DFT (PBE) predicts that epsilon-iron monosilicide (P213) has a crystal density of 6.336 g cm⁻³, an average nearest-neighbor distance of 2.277 angstrom, a cell length a of 4.448 angstrom and an average Fe-site bond length (13 nearest neighbors) of 2.544 angstrom. In the lab, it shows a density of 5.95 g/cm³ (fersilicite) and a = 4.489 Å (B20, 298 K).
DFT (PBE) predicts that CoAl3 (P4/mmm) has a lowest zone-center optical phonon frequency (negative if imaginary) of 89.97 1/cm.
Stillinger-Weber (force field) predicts that Zn6SeS2Te3 (P31m) (+1.6% biaxial strain in the (0001) plane) has an energy difference ΔE with respect to the unstrained lattice of 6.539 meV atom⁻¹ and an average in-plane stress (tensile positive) of 2.579 GPa.
r2SCAN meta-GGA predicts that ordered In0.5Ga0.5As (R-3m) (keeping the InGaSb2 lattice) has an average nearest-neighbor distance of 2.914 angstrom and an average As-site bond length (6 nearest neighbors) of 2.962 angstrom.
HSEsol gives ordered CaZr0.5Ti0.5O3 (Fm-3m) a theoretical smallest valence-to-conduction band gap at the same k-point of 3.877 eV.
AM05 gives CoPtSi2 (Pm) (remark: doubtful: it includes the strain energy of another functional's geometry) an E_form of -0.74 eV atom⁻¹.
GW (G0W0@PBE) predicts that macedonite (lead(II) titanate) (uniaxially strained by +1% along [001]) has a theoretical smallest valence-to-conduction band gap at the same k-point of 3.976 eV.
EAM (force field) gives AgCu2Au (P3m1) (-1.2% biaxial strain in the (10-10) plane) an energy difference ΔE with respect to the unstrained lattice of 1.985 meV atom⁻¹ and an average in-plane stress (tensile positive) of -1.812 GPa.
DFT-LDA predicts that In2Al4As4BiP (P3m1) (at 4.5 GPa) has a theoretical electronic band gap of 0.00 eV.
GW (G0W0@PBE) predicts that cinnabar cadmium(II) telluride (remark: doubtful: the step to a band edge, which was taken from another method's bands, may not hold here) has a theoretical smallest valence-to-conduction band gap at the same k-point of 0.755 eV. As measured, CdTe (F-43m) has a band gap of 1.47 eV (direct).
DFT-LDA predicts that AlB5N6 (P-62m) has a m_e* of 0.93 m0.
PBE0@PBE gives HfPtS4 (P2/m) (under biaxial strain of -1% in the (100) plane) a theoretical smallest valence-to-conduction band gap at the same k-point of 2.376 eV.